DFT (r2SCAN) predicts that bulk Si (Fd-3m) containing Se_Si defects at a site fraction of 0.781% (3.9×10²⁰ cm⁻³) (ordered doping, neutral -43m-symmetry centers, lattice parameters constrained to those of the undoped r2SCAN crystal) (remark: not checked against measurements) has an average distance from Se to its nearest neighbors of 2.540 Å, a Se off-centering distance of 0.00 Å and a mean radius R1 of the replaced atom's first coordination shell in the dopant-free host of 2.357 Å. DFT (r2SCAN) predicts that bulk BP (F-43m) in which 1.56% of the phosphorus sites are occupied by selenium (impurity density 6.7×10²⁰ cm⁻³) (ordered doping, neutral -43m-symmetry centers, lattice parameters constrained to those of the undoped r2SCAN crystal) (remark: not checked against measurements) has an average distance from Se to its nearest neighbors of 2.076 Å, a Se off-centering distance of 0.00 Å and a mean radius R1 of the replaced atom's first coordination shell in the dopant-free host of 1.964 Å. DFT (r2SCAN) gives bulk AlSb (F-43m) in which 1.56% of the antimony sites are occupied by selenium (impurity density 2.7×10²⁰ cm⁻³) (periodically repeated neutral dopants, r2SCAN+rVV10 lattice constants of the pristine host, site symmetry -43m) (remark: not checked against measurements) an average distance from Se to its nearest neighbors of 2.613 Å, a Se off-centering distance of 0.00 Å and a mean radius R1 of the replaced atom's first coordination shell in the dopant-free host of 2.667 Å. DFT (r2SCAN) predicts that bulk InSb (F-43m) in which 6.25% of the antimony sites are occupied by selenium (impurity density 9.0×10²⁰ cm⁻³) (periodically repeated neutral dopants, r2SCAN+rVV10 lattice constants of the pristine host, site symmetry -43m) (remark: not checked against measurements) has an average distance from Se to its nearest neighbors of 2.786 Å, a Se off-centering distance of 0.00 Å and a mean radius R1 of the replaced atom's first coordination shell in the dopant-free host of 2.824 Å.